Task: estimate the PBEsol on HSE06 geometries result for a Cr interstitial defect paired with B on a lattice site (Crᵢ–B_Si) in diamond cubic Si (space group Fd3̄m) (charge +1, spin 2, about Cs symmetry, nucleus: Si with 4 Si at 2.35 to 2.46 Å and 1 Cr at 2.47 Å, 2.47 Å from the atom with the most spin, mean of 2 alike).
Answer: net spin on the atom (in its Voronoi cell) 0.103 electrons